Computed values

LuNi₅ in No. 191 / r2SCAN / reflectivity for light of wavelength 450 nm 60 % / reflectivity for light of wavelength 550 nm 59 % / reflectivity for light of wavelength 633 nm 61 % / reflectivity for light of wavelength 650 nm 62 %
Au2AgIn in Pmmn / r2SCAN / reflectivity for light of wavelength 450 nm 70 % / reflectivity for light of wavelength 550 nm 69 % / reflectivity for light of wavelength 633 nm 71 % / reflectivity for light of wavelength 650 nm 73 %
Ti₅Zn₄Ga in No. 123 / r2SCAN / reflectivity for light of wavelength 450 nm 49 % / reflectivity for light of wavelength 550 nm 50 % / reflectivity for light of wavelength 633 nm 52 % / reflectivity for light of wavelength 650 nm 52 %
WAl₁₂ in No. 204 / r2SCAN / reflectivity for light of wavelength 450 nm 71 % / reflectivity for light of wavelength 550 nm 69 % / reflectivity for light of wavelength 633 nm 70 % / reflectivity for light of wavelength 650 nm 70 %
MgNiGa₄ in No. 63 / r2SCAN / reflectivity for light of wavelength 450 nm 68 % / reflectivity for light of wavelength 550 nm 71 % / reflectivity for light of wavelength 633 nm 70 % / reflectivity for light of wavelength 650 nm 70 %
Ti₃Ir₄Al in No. 51 / r2SCAN / reflectivity for light of wavelength 450 nm 53 % / reflectivity for light of wavelength 550 nm 53 % / reflectivity for light of wavelength 633 nm 52 % / reflectivity for light of wavelength 650 nm 51 %
CaSc₂Au₄In in No. 166 / r2SCAN / reflectivity for light of wavelength 450 nm 51 % / reflectivity for light of wavelength 550 nm 53 % / reflectivity for light of wavelength 633 nm 58 % / reflectivity for light of wavelength 650 nm 58 %
Hf₄NiGe in No. 97 / r2SCAN / reflectivity for light of wavelength 450 nm 46 % / reflectivity for light of wavelength 550 nm 48 % / reflectivity for light of wavelength 633 nm 59 % / reflectivity for light of wavelength 650 nm 60 %
La2PtCuGe4 in Amm2 / r2SCAN / reflectivity for light of wavelength 450 nm 46 % / reflectivity for light of wavelength 550 nm 52 % / reflectivity for light of wavelength 633 nm 53 % / reflectivity for light of wavelength 650 nm 53 %
Rh₂PdZn₄ in No. 139 / r2SCAN / reflectivity for light of wavelength 450 nm 53 % / reflectivity for light of wavelength 550 nm 57 % / reflectivity for light of wavelength 633 nm 57 % / reflectivity for light of wavelength 650 nm 57 %
LaTa2Al4 in I4/mmm / r2SCAN / reflectivity for light of wavelength 450 nm 59 % / reflectivity for light of wavelength 550 nm 49 % / reflectivity for light of wavelength 633 nm 50 % / reflectivity for light of wavelength 650 nm 51 %
NbNiRh2 in P4/mmm / r2SCAN / reflectivity for light of wavelength 450 nm 64 % / reflectivity for light of wavelength 550 nm 65 % / reflectivity for light of wavelength 633 nm 65 % / reflectivity for light of wavelength 650 nm 65 %
Ti₂CuGe₂ in No. 12 / r2SCAN / reflectivity for light of wavelength 450 nm 46 % / reflectivity for light of wavelength 550 nm 48 % / reflectivity for light of wavelength 633 nm 49 % / reflectivity for light of wavelength 650 nm 50 %
MgNiIrSn in No. 216 / r2SCAN / reflectivity for light of wavelength 450 nm 43 % / reflectivity for light of wavelength 550 nm 47 % / reflectivity for light of wavelength 633 nm 48 % / reflectivity for light of wavelength 650 nm 48 %
Y2Rh4Ge3 in Cmce / r2SCAN / reflectivity for light of wavelength 450 nm 51 % / reflectivity for light of wavelength 550 nm 53 % / reflectivity for light of wavelength 633 nm 51 % / reflectivity for light of wavelength 650 nm 51 %
Zr₆CoCu in No. 139 / r2SCAN / reflectivity for light of wavelength 450 nm 54 % / reflectivity for light of wavelength 550 nm 58 % / reflectivity for light of wavelength 633 nm 63 % / reflectivity for light of wavelength 650 nm 63 %
TiNi₂Al₃ in No. 123 / r2SCAN / reflectivity for light of wavelength 450 nm 45 % / reflectivity for light of wavelength 550 nm 53 % / reflectivity for light of wavelength 633 nm 56 % / reflectivity for light of wavelength 650 nm 56 %
LuPt2Cu3 in R3m / r2SCAN / reflectivity for light of wavelength 450 nm 53 % / reflectivity for light of wavelength 550 nm 64 % / reflectivity for light of wavelength 633 nm 61 % / reflectivity for light of wavelength 650 nm 61 %
YMgAg in No. 62 / r2SCAN / reflectivity for light of wavelength 450 nm 53 % / reflectivity for light of wavelength 550 nm 64 % / reflectivity for light of wavelength 633 nm 70 % / reflectivity for light of wavelength 650 nm 70 %
TaGa₂ in No. 63 / r2SCAN / reflectivity for light of wavelength 450 nm 49 % / reflectivity for light of wavelength 550 nm 46 % / reflectivity for light of wavelength 633 nm 47 % / reflectivity for light of wavelength 650 nm 47 %
RhGaAl in No. 107 / r2SCAN / reflectivity for light of wavelength 450 nm 44 % / reflectivity for light of wavelength 550 nm 43 % / reflectivity for light of wavelength 633 nm 40 % / reflectivity for light of wavelength 650 nm 39 %
Y₅PtGa₂ in No. 140 / r2SCAN / reflectivity for light of wavelength 450 nm 41 % / reflectivity for light of wavelength 550 nm 54 % / reflectivity for light of wavelength 633 nm 58 % / reflectivity for light of wavelength 650 nm 59 %
Cs₃Ag₂CaBr₉ in No. 164 / r2SCAN+rVV10 / reflectivity for light of wavelength 450 nm 4 % / reflectivity for light of wavelength 550 nm 5 % / reflectivity for light of wavelength 633 nm 23 % / reflectivity for light of wavelength 650 nm 22 %
Au₂Zn₄Ga in No. 12 / r2SCAN / reflectivity for light of wavelength 450 nm 71 % / reflectivity for light of wavelength 550 nm 71 % / reflectivity for light of wavelength 633 nm 70 % / reflectivity for light of wavelength 650 nm 70 %